Crystal & System & Functional & Remark & Result \\
\hline
gaseous Ni(N2) & name: (dinitrogen)nickel & G0W0@ωB97X-D3(BJ)//ωB97X-D3(BJ) & not checked against measurements & binding energy of occupied level 7 (counted from the highest, with levels of like energy grouped) 34.0 eV \\
gaseous VCp(OH) & name: (cyclopentadienyl)(hydroxo)vanadium & G0W0@ωB97X-D3(BJ)//ωB97X-D3(BJ) & not checked against measurements & binding energy of occupied level 7 (counted from the highest, with levels of like energy grouped) 13.3 eV; binding energy of occupied level 8 (counted from the highest, with levels of like energy grouped) 13.9 eV; binding energy of occupied level 9 (counted from the highest, with levels of like energy grouped) 16.1 eV; binding energy of occupied level 10 (counted from the highest, with levels of like energy grouped) 17.7 eV; binding energy of occupied level 11 (counted from the highest, with levels of like energy grouped) 18.1 eV; binding energy of occupied level 12 (counted from the highest, with levels of like energy grouped) 22.6 eV \\
gaseous P(OMe)3 & name: trimethoxyphosphine & G0W0@ωB97X-D3(BJ)//ωB97X-D3(BJ) & - & binding energy of occupied level 7 (counted from the highest, with levels of like energy grouped) 13.2 eV; binding energy of occupied level 8 (counted from the highest, with levels of like energy grouped) 15.1 eV; binding energy of occupied level 9 (counted from the highest, with levels of like energy grouped) 15.4 eV; binding energy of occupied level 10 (counted from the highest, with levels of like energy grouped) 15.8 eV; binding energy of occupied level 11 (counted from the highest, with levels of like energy grouped) 16.0 eV; binding energy of occupied level 12 (counted from the highest, with levels of like energy grouped) 16.4 eV \\
gaseous PCl2(OtBu) & name: (tert-butoxy)dichlorophosphine & G0W0@ωB97X-D3(BJ)//ωB97X-D3(BJ) & - & binding energy of occupied level 7 (counted from the highest, with levels of like energy grouped) 13.0 eV; binding energy of occupied level 8 (counted from the highest, with levels of like energy grouped) 13.1 eV; binding energy of occupied level 9 (counted from the highest, with levels of like energy grouped) 13.5 eV; binding energy of occupied level 10 (counted from the highest, with levels of like energy grouped) 13.6 eV; binding energy of occupied level 11 (counted from the highest, with levels of like energy grouped) 14.2 eV; binding energy of occupied level 12 (counted from the highest, with levels of like energy grouped) 14.4 eV \\
gaseous Rh(PF3) & name: (trifluorophosphine)rhodium & G0W0@ωB97X-D3(BJ)//ωB97X-D3(BJ) & not checked against measurements & binding energy of occupied level 7 (counted from the highest, with levels of like energy grouped) 13.3 eV; binding energy of occupied level 8 (counted from the highest, with levels of like energy grouped) 15.2 eV; binding energy of occupied level 9 (counted from the highest, with levels of like energy grouped) 15.7 eV; binding energy of occupied level 10 (counted from the highest, with levels of like energy grouped) 16.8 eV; binding energy of occupied level 11 (counted from the highest, with levels of like energy grouped) 18.0 eV; binding energy of occupied level 12 (counted from the highest, with levels of like energy grouped) 18.8 eV \\
gaseous Rh(MeCp)(cod) & name: (1,5-cyclooctadiene)(methylcyclopentadienyl)rhodium & G0W0@ωB97X-D3(BJ)//ωB97X-D3(BJ) & not checked against measurements & binding energy of occupied level 7 (counted from the highest, with levels of like energy grouped) 9.9 eV; binding energy of occupied level 8 (counted from the highest, with levels of like energy grouped) 11.1 eV; binding energy of occupied level 9 (counted from the highest, with levels of like energy grouped) 12.0 eV; binding energy of occupied level 10 (counted from the highest, with levels of like energy grouped) 12.2 eV; binding energy of occupied level 11 (counted from the highest, with levels of like energy grouped) 12.4 eV; binding energy of occupied level 12 (counted from the highest, with levels of like energy grouped) 12.7 eV \\
gaseous YCl3(SMe2) & name: trichloro(dimethyl sulfide)yttrium & G0W0@ωB97X-D3(BJ)//ωB97X-D3(BJ) & not checked against measurements & binding energy of occupied level 7 (counted from the highest, with levels of like energy grouped) 14.2 eV; binding energy of occupied level 8 (counted from the highest, with levels of like energy grouped) 15.6 eV; binding energy of occupied level 9 (counted from the highest, with levels of like energy grouped) 16.0 eV; binding energy of occupied level 10 (counted from the highest, with levels of like energy grouped) 16.6 eV; binding energy of occupied level 11 (counted from the highest, with levels of like energy grouped) 21.0 eV; binding energy of occupied level 12 (counted from the highest, with levels of like energy grouped) 23.5 eV \\
gaseous MoCp(CO)3 & name: tricarbonyl(cyclopentadienyl)molybdenum & G0W0@ωB97X-D3(BJ)//ωB97X-D3(BJ) & not checked against measurements & binding energy of occupied level 7 (counted from the highest, with levels of like energy grouped) 14.1 eV; binding energy of occupied level 8 (counted from the highest, with levels of like energy grouped) 14.5 eV; binding energy of occupied level 9 (counted from the highest, with levels of like energy grouped) 14.7 eV; binding energy of occupied level 10 (counted from the highest, with levels of like energy grouped) 15.1 eV; binding energy of occupied level 11 (counted from the highest, with levels of like energy grouped) 15.4 eV; binding energy of occupied level 12 (counted from the highest, with levels of like energy grouped) 15.6 eV \\
gaseous ZrCl4(NMe3) & name: tetrachloro(trimethylamine)zirconium & G0W0@ωB97X-D3(BJ)//ωB97X-D3(BJ) & not checked against measurements & binding energy of occupied level 7 (counted from the highest, with levels of like energy grouped) 13.3 eV; binding energy of occupied level 8 (counted from the highest, with levels of like energy grouped) 14.0 eV; binding energy of occupied level 9 (counted from the highest, with levels of like energy grouped) 14.3 eV; binding energy of occupied level 10 (counted from the highest, with levels of like energy grouped) 15.1 eV; binding energy of occupied level 11 (counted from the highest, with levels of like energy grouped) 17.0 eV; binding energy of occupied level 12 (counted from the highest, with levels of like energy grouped) 17.5 eV \\
gaseous Ru(acac)2 & name: bis(acetylacetonato)ruthenium & G0W0@ωB97X-D3(BJ)//ωB97X-D3(BJ) & not checked against measurements & binding energy of occupied level 7 (counted from the highest, with levels of like energy grouped) 8.9 eV; binding energy of occupied level 8 (counted from the highest, with levels of like energy grouped) 9.7 eV; binding energy of occupied level 9 (counted from the highest, with levels of like energy grouped) 9.8 eV; binding energy of occupied level 10 (counted from the highest, with levels of like energy grouped) 10.6 eV; binding energy of occupied level 11 (counted from the highest, with levels of like energy grouped) 11.6 eV; binding energy of occupied level 12 (counted from the highest, with levels of like energy grouped) 12.2 eV \\
gaseous Ru(OMe)3 & name: trimethoxoruthenium & G0W0@ωB97X-D3(BJ)//ωB97X-D3(BJ) & not checked against measurements & binding energy of occupied level 7 (counted from the highest, with levels of like energy grouped) 12.0 eV; binding energy of occupied level 8 (counted from the highest, with levels of like energy grouped) 12.2 eV; binding energy of occupied level 9 (counted from the highest, with levels of like energy grouped) 15.0 eV; binding energy of occupied level 10 (counted from the highest, with levels of like energy grouped) 15.3 eV; binding energy of occupied level 11 (counted from the highest, with levels of like energy grouped) 15.3 eV; binding energy of occupied level 12 (counted from the highest, with levels of like energy grouped) 15.4 eV \\
gaseous GeHCl2 & name: dichlorogermyl radical & G0W0@ωB97X-D3(BJ)//ωB97X-D3(BJ) & not checked against measurements & binding energy of occupied level 7 (counted from the highest, with levels of like energy grouped) 13.8 eV; binding energy of occupied level 8 (counted from the highest, with levels of like energy grouped) 14.0 eV; binding energy of occupied level 9 (counted from the highest, with levels of like energy grouped) 14.2 eV; binding energy of occupied level 10 (counted from the highest, with levels of like energy grouped) 17.8 eV; binding energy of occupied level 11 (counted from the highest, with levels of like energy grouped) 18.5 eV; binding energy of occupied level 12 (counted from the highest, with levels of like energy grouped) 25.1 eV \\
gaseous SiF(NH2)3 & name: triaminofluorosilane & G0W0@ωB97X-D3(BJ)//ωB97X-D3(BJ) & - & binding energy of occupied level 7 (counted from the highest, with levels of like energy grouped) 15.5 eV; binding energy of occupied level 8 (counted from the highest, with levels of like energy grouped) 15.8 eV; binding energy of occupied level 9 (counted from the highest, with levels of like energy grouped) 16.9 eV; binding energy of occupied level 10 (counted from the highest, with levels of like energy grouped) 17.2 eV; binding energy of occupied level 11 (counted from the highest, with levels of like energy grouped) 17.3 eV; binding energy of occupied level 12 (counted from the highest, with levels of like energy grouped) 18.6 eV \\
gaseous SiMe(NCO) & name: (isocyanato)(methyl)silicon & G0W0@ωB97X-D3(BJ)//ωB97X-D3(BJ) & - & binding energy of occupied level 7 (counted from the highest, with levels of like energy grouped) 17.4 eV; binding energy of occupied level 8 (counted from the highest, with levels of like energy grouped) 19.4 eV \\
gaseous AlMe(NiPr2) & name: (diisopropylamido)(methyl)aluminium & G0W0@ωB97X-D3(BJ)//ωB97X-D3(BJ) & not checked against measurements & binding energy of occupied level 7 (counted from the highest, with levels of like energy grouped) 12.0 eV; binding energy of occupied level 8 (counted from the highest, with levels of like energy grouped) 12.0 eV; binding energy of occupied level 9 (counted from the highest, with levels of like energy grouped) 12.6 eV; binding energy of occupied level 10 (counted from the highest, with levels of like energy grouped) 13.3 eV; binding energy of occupied level 11 (counted from the highest, with levels of like energy grouped) 13.6 eV; binding energy of occupied level 12 (counted from the highest, with levels of like energy grouped) 13.8 eV \\
gaseous Rh(NH2)3 & name: triamidorhodium & G0W0@ωB97X-D3(BJ)//ωB97X-D3(BJ) & not checked against measurements & binding energy of occupied level 7 (counted from the highest, with levels of like energy grouped) 16.3 eV; binding energy of occupied level 8 (counted from the highest, with levels of like energy grouped) 25.8 eV \\
gaseous GaCl(OH) & name: chloro(hydroxo)gallium & G0W0@ωB97X-D3(BJ)//ωB97X-D3(BJ) & not checked against measurements & binding energy of occupied level 7 (counted from the highest, with levels of like energy grouped) 14.5 eV; binding energy of occupied level 8 (counted from the highest, with levels of like energy grouped) 17.1 eV; binding energy of occupied level 9 (counted from the highest, with levels of like energy grouped) 24.6 eV; binding energy of occupied level 10 (counted from the highest, with levels of like energy grouped) 24.9 eV; binding energy of occupied level 11 (counted from the highest, with levels of like energy grouped) 27.2 eV; binding energy of occupied level 12 (counted from the highest, with levels of like energy grouped) 27.3 eV \\
gaseous SiCl2(NEtMe) & name: dichloro(ethylmethylamido)silicon & G0W0@ωB97X-D3(BJ)//ωB97X-D3(BJ) & not checked against measurements & binding energy of occupied level 7 (counted from the highest, with levels of like energy grouped) 12.6 eV; binding energy of occupied level 8 (counted from the highest, with levels of like energy grouped) 12.7 eV; binding energy of occupied level 9 (counted from the highest, with levels of like energy grouped) 12.7 eV; binding energy of occupied level 10 (counted from the highest, with levels of like energy grouped) 13.0 eV; binding energy of occupied level 11 (counted from the highest, with levels of like energy grouped) 13.2 eV; binding energy of occupied level 12 (counted from the highest, with levels of like energy grouped) 13.6 eV \\
gaseous Ru(CNMe) & name: (methyl isocyanide)ruthenium & G0W0@ωB97X-D3(BJ)//ωB97X-D3(BJ) & not checked against measurements & binding energy of occupied level 7 (counted from the highest, with levels of like energy grouped) 11.7 eV; binding energy of occupied level 8 (counted from the highest, with levels of like energy grouped) 13.2 eV; binding energy of occupied level 9 (counted from the highest, with levels of like energy grouped) 15.6 eV; binding energy of occupied level 10 (counted from the highest, with levels of like energy grouped) 17.8 eV; binding energy of occupied level 11 (counted from the highest, with levels of like energy grouped) 24.0 eV; binding energy of occupied level 12 (counted from the highest, with levels of like energy grouped) 28.5 eV \\
gaseous SiCl3(hfac) & name: trichloro(hexafluoroacetylacetonato)silane & G0W0@ωB97X-D3(BJ)//ωB97X-D3(BJ) & - & binding energy of occupied level 7 (counted from the highest, with levels of like energy grouped) 13.2 eV; binding energy of occupied level 8 (counted from the highest, with levels of like energy grouped) 13.4 eV; binding energy of occupied level 9 (counted from the highest, with levels of like energy grouped) 13.6 eV; binding energy of occupied level 10 (counted from the highest, with levels of like energy grouped) 14.7 eV; binding energy of occupied level 11 (counted from the highest, with levels of like energy grouped) 15.0 eV; binding energy of occupied level 12 (counted from the highest, with levels of like energy grouped) 15.5 eV \\
gaseous Ru(C6H6)(C4H6) & name: (benzene)(butadiene)ruthenium & G0W0@ωB97X-D3(BJ)//ωB97X-D3(BJ) & not checked against measurements & binding energy of occupied level 7 (counted from the highest, with levels of like energy grouped) 10.8 eV; binding energy of occupied level 8 (counted from the highest, with levels of like energy grouped) 12.3 eV; binding energy of occupied level 9 (counted from the highest, with levels of like energy grouped) 12.5 eV; binding energy of occupied level 10 (counted from the highest, with levels of like energy grouped) 12.7 eV; binding energy of occupied level 11 (counted from the highest, with levels of like energy grouped) 13.2 eV; binding energy of occupied level 12 (counted from the highest, with levels of like energy grouped) 13.2 eV \\